{"compound": "Mg-doped Σ7 (321)[-111] symmetric tilt grain boundary in fcc Ir", "system": "one solute atom per 0.83 nm²", "method": "PBEsol", "remark": "the same calculation in r2SCAN missed its lab check", "segregation energy at the preferred site with respect to the substitutional position in bulk Ir (negative = exothermic) [eV]": -0.19}